* amorphous Zn0.69In0.31O1.155: r2SCAN+rVV10 (remark: a learned potential made the glass) harmonic heat capacity (500 K) 0.498 J/(g K), harmonic heat capacity (600 K) 0.511 J/(g K)
* amorphous B74N26 (ρ = 2.911 g/cm³): r2SCAN+rVV10 (remark: a learned potential made the glass) harmonic heat capacity (100 K) 0.109 J/(g K), harmonic heat capacity (150 K) 0.285 J/(g K), harmonic heat capacity (200 K) 0.501 J/(g K), harmonic heat capacity (250 K) 0.720 J/(g K), harmonic heat capacity (300 K) 0.923 J/(g K), harmonic heat capacity (400 K) 1.25 J/(g K)
* amorphous Sb36Ge28Se36: r2SCAN+rVV10 (remark: a learned potential made the glass) harmonic heat capacity (500 K) 0.265 J/(g K), harmonic heat capacity (600 K) 0.267 J/(g K)
* amorphous TiO2-Ta2O5-Nb2O5 (24.1 mol% Ta2O5 and 21.9 mol% Nb2O5, balance TiO2): r2SCAN+rVV10 (remark: a learned potential made the glass) harmonic heat capacity (100 K) 0.173 J/(g K), harmonic heat capacity (150 K) 0.263 J/(g K), harmonic heat capacity (200 K) 0.333 J/(g K), harmonic heat capacity (250 K) 0.386 J/(g K), harmonic heat capacity (300 K) 0.426 J/(g K), harmonic heat capacity (400 K) 0.479 J/(g K)
* amorphous Fe55B20Co20Y5: DFT (r2SCAN) (remark: a learned potential made the glass) harmonic heat capacity (100 K) 0.228 J/(g K), harmonic heat capacity (150 K) 0.322 J/(g K), harmonic heat capacity (200 K) 0.379 J/(g K), harmonic heat capacity (250 K) 0.414 J/(g K), harmonic heat capacity (300 K) 0.437 J/(g K), harmonic heat capacity (400 K) 0.463 J/(g K)
* amorphous Y0.86La0.08Al0.06O1.5: r2SCAN+rVV10 (remark: a learned potential made the glass) harmonic heat capacity (100 K) 0.191 J/(g K), harmonic heat capacity (150 K) 0.290 J/(g K), harmonic heat capacity (200 K) 0.362 J/(g K), harmonic heat capacity (250 K) 0.411 J/(g K), harmonic heat capacity (300 K) 0.444 J/(g K), harmonic heat capacity (400 K) 0.485 J/(g K)
* amorphous Co71P20B9: DFT (r2SCAN) (remark: a learned potential made the glass) harmonic heat capacity (500 K) 0.482 J/(g K), harmonic heat capacity (600 K) 0.490 J/(g K)
* amorphous Si65Sr35 oxide: r2SCAN+rVV10 (remark: a learned potential made the glass) harmonic heat capacity (100 K) 0.252 J/(g K), harmonic heat capacity (150 K) 0.364 J/(g K), harmonic heat capacity (200 K) 0.452 J/(g K), harmonic heat capacity (250 K) 0.522 J/(g K), harmonic heat capacity (300 K) 0.580 J/(g K), harmonic heat capacity (400 K) 0.666 J/(g K)
* amorphous Fe73B15Ta12: DFT (r2SCAN) (remark: a learned potential made the glass) harmonic heat capacity (500 K) 0.366 J/(g K), harmonic heat capacity (600 K) 0.372 J/(g K)
* amorphous As27Si10Ge9Se54: r2SCAN+rVV10 (remark: a learned potential made the glass) harmonic heat capacity (100 K) 0.221 J/(g K), harmonic heat capacity (150 K) 0.269 J/(g K), harmonic heat capacity (200 K) 0.296 J/(g K), harmonic heat capacity (250 K) 0.311 J/(g K), harmonic heat capacity (300 K) 0.320 J/(g K), harmonic heat capacity (400 K) 0.331 J/(g K)
* amorphous C0.91H0.09 (ρ = 2.375 g/cm³): r2SCAN+rVV10 (remark: a learned potential made the glass) harmonic heat capacity (100 K) 0.119 J/(g K), harmonic heat capacity (150 K) 0.264 J/(g K), harmonic heat capacity (200 K) 0.433 J/(g K), harmonic heat capacity (250 K) 0.608 J/(g K), harmonic heat capacity (300 K) 0.778 J/(g K), harmonic heat capacity (400 K) 1.08 J/(g K)
* amorphous Al2O3-Y2O3-HfO2 (36.1 mol% HfO2 and 23.8 mol% Y2O3, balance Al2O3): r2SCAN+rVV10 (remark: a learned potential made the glass) harmonic heat capacity (100 K) 0.166 J/(g K), harmonic heat capacity (150 K) 0.262 J/(g K), harmonic heat capacity (200 K) 0.340 J/(g K), harmonic heat capacity (250 K) 0.401 J/(g K), harmonic heat capacity (300 K) 0.447 J/(g K), harmonic heat capacity (400 K) 0.508 J/(g K)
* amorphous S50Si33Ge17: r2SCAN+rVV10 (remark: a learned potential made the glass) harmonic heat capacity (100 K) 0.294 J/(g K), harmonic heat capacity (150 K) 0.400 J/(g K), harmonic heat capacity (200 K) 0.474 J/(g K), harmonic heat capacity (250 K) 0.524 J/(g K), harmonic heat capacity (300 K) 0.558 J/(g K), harmonic heat capacity (400 K) 0.598 J/(g K)
* amorphous B2O3-doped SiO2 (7.5 mol% B2O3): r2SCAN+rVV10 (remark: a learned potential made the glass) harmonic heat capacity (100 K) 0.265 J/(g K), harmonic heat capacity (150 K) 0.414 J/(g K), harmonic heat capacity (200 K) 0.542 J/(g K), harmonic heat capacity (250 K) 0.651 J/(g K), harmonic heat capacity (300 K) 0.744 J/(g K), harmonic heat capacity (400 K) 0.890 J/(g K)
* amorphous Al2O3-SiO2-TiO2 (36 mol% SiO2 and 20.1 mol% TiO2, balance Al2O3): r2SCAN+rVV10 (remark: a learned potential made the glass) harmonic heat capacity (500 K) 0.965 J/(g K), harmonic heat capacity (600 K) 1.02 J/(g K)
* amorphous Cu57Ta37Zr6: DFT (r2SCAN) (remark: a learned potential made the glass; the alloy has partly unmixed) harmonic heat capacity (100 K) 0.158 J/(g K), harmonic heat capacity (150 K) 0.191 J/(g K), harmonic heat capacity (200 K) 0.206 J/(g K), harmonic heat capacity (250 K) 0.214 J/(g K), harmonic heat capacity (300 K) 0.219 J/(g K), harmonic heat capacity (400 K) 0.223 J/(g K)